A H_i (q = 0) center in tetragonal GaZn3Au4Ba2 (space group P-4m2, tetragonal) (periodic cell with 30 atoms) was studied in HSE12s, where its density of states N(E) averaged over approximately E_F ± 0.4 eV equals 0.385 states/eV per atom.
Within GAM, a N_S center in hexagonal Sc2S (space group P63mc, hexagonal) (1 out of 8) (remark: doubtful: the average over energy may be far from the value at the Fermi level itself, and can even change the other way) is found to have a density of states N(E) averaged over approximately E_F ± 0.4 eV of 0.912 states/eV per atom.
Cu substituting for Ta (12-fold site) in Ta3B2 (space group P4/mbm) (16.7% Cu) was studied in LDA, where its density of states N(E) averaged over approximately E_F ± 0.4 eV equals 0.260 states/eV per atom.
Within LDA, a V_F (q = 0) center (6-fold site) in tetragonal ZnCs2F5 (space group P4/mmm, tetragonal) (periodic cell with 32 atoms) is found to have a density of states N(E) averaged over approximately E_F ± 0.4 eV of 0.488 states/eV per atom.
orthorhombic Pt2AuLa (space group Cmcm, orthorhombic) was studied in PBEsol, where its density of states N(E) averaged over approximately E_F ± 0.4 eV equals 0.555 states/eV per atom.
A Ge_Ga center (next to 6 Ga and 6 Ta) in trigonal Ga2MoTa3C2 (space group P3m1, trigonal) (1 out of 8) was studied in PBEsol, where its density of states N(E) averaged over approximately E_F ± 0.4 eV equals 0.424 states/eV per atom.
Within vdW-DF2, a Ru_Co center in monoclinic Bi2CoHf4 (space group C2/c, monoclinic) (1 out of 4) is found to have a density of states N(E) averaged over approximately E_F ± 0.4 eV of 0.783 states/eV per atom.
orthorhombic Mn2LaB2 (space group Fmmm, orthorhombic) was studied in LDA, where its density of states N(E) averaged over approximately E_F ± 0.4 eV equals 0.936 states/eV per atom, its spin polarisation in the vicinity of the Fermi level equals -1.40 % and its maximum local spin moment equals 1.218 μ_B.